Calculated properties

* the reaction Hf(CH3O)(MeCp)* → Hf(MeCp)* + CH3O* on Si-terminated HfSi(210) (axes b < c < a): r2SCAN+rVV10//rev-vdW-DF2 (remark: the same calculation in rev-vdW-DF2 missed its lab check) forward barrier E_a,fwd, referenced to the adsorbed reactant 1.90 eV
* a-In–Ga–Zn–O with cation ratio In:Ga:Zn = 2:1:3, O atom (bonded to 1 Ga and 3 Zn; 3.05 Å from the defect) at an O vacancy holding one H (charge -1; as H on metal; the missing O was bonded to 1 In and 2 Zn; nearest metals Zn at 1.2 Å, In at 1.8 Å, Zn at 2.0 Å, Zn at 3.2 Å and Zn at 3.3 Å): r2SCAN (remark: such values missed their lab check; a learned potential made the glass; it may ionize in a larger cell; metals trap two of the electrons, and in HSE06 such forms are almost never as stable as charge +1; the sign means little, as η is near 1) ¹⁷O NMR quadrupolar coupling parameter C_Q 2.51 MHz, η_Q 0.98
* freestanding ZrO2 membrane with (111) faces and 6 cation layers, derived from the polar oIII polymorph (Pca2_1), polar axis c, 1×2 cell, with 2 × (OH⁻ added on the positive face and H⁺ added on the negative face), doped with 2 La for Zr and 1 O vacancy per 92 Å² cell, dopants in the middle layers: r2SCAN on r2SCAN+rVV10 geometries (remark: not checked against measurements; sensitive to the arrangement of H; its sign can depend on which middle layer the dopants took) change in the vacuum level difference across the slab relative to the undoped slab (positively polarised face minus negatively polarised face) -0.79 eV
* YAl3N4 in Cm, interstitial O, an ordered alloy: HSE06 d_min(O–Al), q = +2 1.74 Å
* HfO2 in Pca21, Al on Hf's site next to a vacancy of O, charge +2, spin 1/2, on the O site with 4 Hf at a mean 2.18 Å, about C1 symmetry, nucleus: Hf with 7 O at 2.01 to 2.32 Å, 2.32 Å from the atom with the most spin: HSE06 (remark: the electron may be partly the host's own) spin-up minus spin-down electron count in the atom's Voronoi cell -0.006 electrons, N_d↑ − N_d↓ in the atom's PAW sphere -0.006 electrons
* O vacancy with added F near the Al2O3/Ga-terminated GaAs(001) interface, 0.1 Å into the amorphous Al2O3 from interface 1, the upper cation-terminated (001) face of GaAs against Al2O3: TASK (remark: one site in one model; a metastable level in HSE06; the same calculation in HSE06 missed its lab check) E_t − E_v (0/-1), GaAs 0.32 eV
* aqueous reaction of water with the TiO2 model cluster Ti(OH)F2-OTi(OH)3 that breaks the Ti–O bond, 3 further explicit waters, in pure water, hydrolysis: ωB97M-V/SMD//B3LYP-D4 (remark: this method missed its lab check; the change with temperature is unreliable; the metal has fewer neighbors than in many solids, so may react far more easily than its film; the metal may hold too few waters; ωB97M-V's barriers on metals are below measured ones; forms with a further bridge, which can be much lower, were left out) activation free energy at 80 °C (largest rise from the reactants or any earlier minimum) 42.4 kJ/mol, log10 of the per-bond transition state theory rate in s⁻¹ at 80 °C in pure H2O 6.6, activation free energy at 160 °C (largest rise from the reactants or any earlier minimum) 44.7 kJ/mol, log10 of the per-bond transition state theory rate in s⁻¹ at 160 °C in pure H2O 7.6
* a-In–Ga–Zn–O with cation ratio In:Ga:Zn = 1:1:2, O atom (bonded to 1 In, 1 Ga and 1 Zn at 1.86 to 2.07 Å), defect-free, quenched sample 7: HSE06 on r2SCAN geometries (remark: such values missed their lab check; a learned potential made the glass) ¹⁷O NMR quadrupolar coupling parameter C_Q 3.38 MHz
* first transition state in the aqueous cleavage of the Si-O bond of SiF3-OZr(OH)3 (a cluster model of a silicate of Zr) by HF, 3 further explicit waters, etchant at 1 mol/L, associative path; at this point: Si-F forms: ωB97M-V/SMD//B3LYP-D4 Wiberg bond index of the Si–O bond to the leaving group 0.86, central Si atomic charge (IAO) 2.06 e, IAO charge on the leaving O -0.95 e, forming-bond Si–F Wiberg index 0.15
* cubic titanium nitride TiN in Fm-3m, antimony diffusing by the vacancy mechanism, on N's site, paired with a vacancy of N: RPBE on r2SCAN geometries (remark: the same calculation in r2SCAN missed its lab check) diffusion activation energy at constant vacancy concentration 2.48 eV
* a-In–Ga–Zn–O with cation ratio In:Ga:Zn = 1:1:4, O atom (bonded to 1 In and 3 Zn; 2.84 Å from the defect) at an O vacancy holding one H (charge +1; as H on metal; the missing O was bonded to 1 Ga and 2 Zn; nearest metals Ga at 1.8 Å, Zn at 2.1 Å, Zn at 2.8 Å, Zn at 3.2 Å and Zn at 3.3 Å): HSE06 on r2SCAN geometries (remark: such values missed their lab check; a learned potential made the glass) ¹⁷O NMR quadrupolar coupling parameter C_Q -2.11 MHz
* bare Re(0001) facet, reaction WCl5 → WCl4* + Cl* (dissociative adsorption), 1.05 nm² cell: transition-state theory on rev-vdW-DF2//r2SCAN+rVV10 (remark: r2SCAN+rVV10 missed its lab check on barriers; a barrierless path may exist; a lower path may exist) log10 of the surface reaction rate constant in s⁻¹, starting from the adsorbed state, at 100 °C 11.7, log10 of the surface reaction rate constant in s⁻¹, starting from the adsorbed state, at 200 °C 11.9, log10 of the surface reaction rate constant in s⁻¹, starting from the adsorbed state, at 300 °C 11.9, log10 of the surface reaction rate constant in s⁻¹, starting from the adsorbed state, at 400 °C 12.0
* the reaction Ni(iPr-amd)* + H* → Ni* + HiPr-amd* on Al-terminated NiAl(100), HiPr-amd: N,N'-diisopropylacetamidine, iPr-amd: N,N'-diisopropylacetamidinate: RPBE//rev-vdW-DF2 (remark: this method puts whole depositions too far uphill) reaction energy relative to isolated adsorbed species, without coadsorbate interactions -0.04 eV
* C diffusion along the Σ11 (113)[1-10] symmetric tilt grain boundary in fcc Cu: PBEsol (remark: the same calculation in r2SCAN missed its lab check) Q = E_f + E_m along [1-10] (E_f = 0 if no defect must form) 1.43 eV, Q = E_f + E_m along [33-2] (E_f = 0 if no defect must form) 1.49 eV, change in diffusion activation energy from bulk to boundary (direction of lowest activation energy) 0.23 eV, Q_gb − Q_v + E_seg (minimum over directions, E_seg < 0 for segregation) -0.56 eV
* non-crystalline In-Zn oxide of metal composition In:Zn = 1:3, Zn atom (bonded to 4 O at 1.95 to 1.99 Å), defect-free, quenched sample 6: HSE06 on r2SCAN geometries (remark: such values missed their lab check; a learned potential made the glass; the sign means little, as η is near 1) ⁶⁷Zn NQCC (C_Q) 12.1 MHz
* reaction 5 Ti(CH3CH(CH3)O)4(g) + 3 SiCl4(g) → Ti5Si3(s) + 20 CH3C(CH3)O(g) + 4 H2(g) + 12 HCl(g): RPBE//rev-vdW-DF2 (remark: this method missed its lab check, putting depositions too far uphill) electronic reaction energy ΔE_r 31.99 eV, free energy change of the reaction at 200 °C, 1 bar of each gas 7.33 eV, free energy change of the reaction at 300 °C, 1 bar of each gas 2.92 eV, free energy change of the reaction at 400 °C, 1 bar of each gas -1.49 eV
* ScF3 (100) facet at its site of sixfold coordination, reaction Sc(PMe3)* + PMe3(g) → Sc(PMe3)2* at a top Sc atom (originally bonded to 6 F), 1.62 nm² cell: HSE06-D3(BJ)//r2SCAN+rVV10 (remark: not checked against measurements; a state may be metastable) ligand uptake energy (negative = exothermic) 0.27 eV
* isolated Zn adatom on the (101) surface of α-cristobalite SiO2 carrying 4.9 F atoms per nm², unreacted with the surface: HSE06+D3(BJ)//r2SCAN+rVV10 (remark: the same calculation in r2SCAN+rVV10 missed its lab check) binding energy relative to the free atom (positive = bound) 0.24 eV
* wurtzite AlN, Cd_{Al} defect, charge +1, spin 1, about C1 symmetry: PBEsol on HSE06 geometries sum of Al atomic spin populations 0.05 electrons, sum of Cd atomic spin populations 0.12 electrons, sum of N atomic spin populations 1.83 electrons
* cubic ScAl intermetallic in Pm-3m, silver diffusing by the vacancy mechanism, on Sc's site, paired with a vacancy of Sc: RPBE on r2SCAN geometries (remark: not checked against measurements; the whole cell distorts, so it may depend on the cell's size; an upper bound; activation energies built on it missed their lab check) 3D migration barrier 1.37 eV, peak energy of the highest impurity–vacancy exchange step, measured from the most strongly bound impurity–vacancy pair 1.33 eV
* Ce-doped polar orthorhombic ZrO2 (Pca2₁) with Ce on 12.5% of cation sites, clamped to the polar phase's (111) plane at +2% biaxial strain, in its own lowest orientation, one quasi-random Zr28Ce4O64 cell: PBEsol (remark: not checked against measurements) shortest axis of the pseudocubic unit cell 5.145 Å, intermediate-length cell edge in the pseudocubic setting 5.162 Å, largest of the three pseudocubic cell lengths 5.332 Å
* the aqueous cleavage of the Ge-Ge bond of GeH2(GeH3)-GeH3 (a cluster model of germanium) by HF, 4 further explicit waters, etchant at 1 mol/L, direct path with no adduct: ωB97M-V/SMD//B3LYP-D4 (remark: this method missed its lab check; the change with temperature is unreliable; a structure keeps a stray imaginary mode; ωB97M-V's barriers for Ge and SiGe are far above those from measured etch rates) activation free energy at 80 °C (largest rise from the reactants or any earlier minimum) 161.0 kJ/mol, log10 of the Eyring rate constant per bond (s⁻¹) at 80 °C and 1 M etchant -10.9
* bare (10-10) face of beta-Si3N4, Si atom (in ClH2Si; bonded to 2 H and Cl, and to N of the surface) of reacted SiH2Cl2 (split into ClH2Si (on N) and Cl (on Si)), coverage 0.76 per nm²: PBEsol ΔSCF on r2SCAN+rVV10 geometries (remark: its lab check passed, but had no case like this; other products may be lower) E_B(Si 2p3/2) (adsorbate-free surface E_vac = 0, calibrated to one experimental line) 107.10 eV, ΔE_B(Si 2p3/2) relative to the substrate line -0.17 eV
* 4H-CSi in P63mc, Mg_{Si}-Al_{Si} complex, 4H polytype, charge 0, spin 3/2, on the hexagonal site of Si and the quasi-cubic site of Si, about Cs symmetry, nucleus: Si with 4 C at 1.85 to 1.89 Å, 3.84 Å from the atom with the most spin, mean of 4 alike: PBEsol on HSE06 geometries spin-up minus spin-down electron count in the atom's Voronoi cell 0.012 electrons
* bare ZnO(10-10) in the wurtzite structure, ordered monolayer of the thiol C12H10S (R-SH → RS* + H*, R = biphenyl-4-yl, H* on a surface anion): r2SCAN+rVV10 on rev-vdW-DF2 geometries (remark: not checked against measurements; a small difference, which magnifies errors) reaction energy ΔE_r per molecule inserted into the monolayer (from 2.39 to 2.98 molecules/nm², negative if downhill) -2.8 eV, reaction energy ΔE_r per molecule inserted into the monolayer (from 2.98 to 3.98 molecules/nm², negative if downhill) -2.4 eV
* single Sc_Ru defect in the first atomic layer of Al/Ru-terminated RuAl(110): rev-vdW-DF2 (remark: this method missed its lab check on pure metals) substitution energy of Sc for Ru relative to bulk Sc and bulk Ru -1.17 eV, segregation energy relative to the equivalent site 4.2 Å below the surface (negative if this site is favored) -1.44 eV
* wurtzite GaN, Fe_{Ga}-B_{Ga} complex, net spin 5 μB at charge 0 and 4 μB at charge -1: DD-r2SCAN (remark: such barriers missed their lab check, and real ones can be far lower) classical activation energy for electron capture at charge 0, from the CC diagram 0.02 eV, Marcus activation energy for electron capture by the defect in charge state 0 0.02 eV, Marcus barrier for hole capture in charge state -1 2.41 eV
* V2N in P-31m, Ir migration by the interstitial mechanism: optB86b-vdW on r2SCAN geometries (remark: not checked against measurements) migration barrier within the (001) plane 2.53 eV, upper bound on the 3D migration barrier 3.39 eV, dissolution energy of Ir at the rate-limiting saddle point (reference: bulk iridium) 7.03 eV
* Ca-substituted polar orthorhombic Hf0.75Zr0.25O2 with Ca on 6.25% of cation sites and 3.12% of the O sites vacant to compensate it, stress-free, one quasi-random Hf23Zr7Ca2O62 cell, single domain, axis 1 the long one and 3 along the polarization as counted from fluorite: LDA (remark: not checked against measurements) elastic constant C44 85 GPa, elastic constant C55 82 GPa, elastic constant C66 114 GPa
* Sn_5 on single-layer MoSe2, unreacted with the surface: r2SCAN+rVV10 (remark: this method missed its lab check) energy of the heaped or upright form relative to the flat-lying form -0.79 eV
* tetragonal ruthenium oxide RuO2 in P42/mnm, chlorine hopping between interstitial positions, at rest Cl takes a site of O and pushes that atom out: RPBE on rescaled r2SCAN geometries (remark: not checked against measurements; run without spin, though r2SCAN would give the crystal moments; an unconverged hop may be higher; reaching this path from the most stable site may cost more) classical energy barrier to three-dimensional migration (no ZPE) 1.07 eV, ZPE-corrected 3D migration barrier (ZPE from r2SCAN) 1.06 eV
* Be substituted at the W position in non-crystalline Ta40W35Si25, mean over sites: r2SCAN (remark: not checked against measurements; a learned potential made the glass; only 2 sites gave a value) E_sub (vs. bulk Be and bulk W) 0.17 eV